{"compound": "(100)-oriented freestanding β-Ga2O3 (C2/m) film 6 cation layers thick", "system": "indexed on a 12.2 × 3.0 × 5.8 Å cell, 2×1 cell, bare, doped with 1 Si for Ga and 1 N for O per 35 Å² cell, dopants in the outermost cation layer", "method": "PBEsol on r²SCAN+rVV10 geometries", "remark": "not checked against measurements", "solution energy (taking up α-cristobalite and NH3 and giving off β-Ga2O3 and H2O) [eV per Si]": 2.072, "ΔE_vac(doped) − ΔE_vac(undoped) with ΔE_vac taken as dopant-side face minus far face [eV]": 0.55}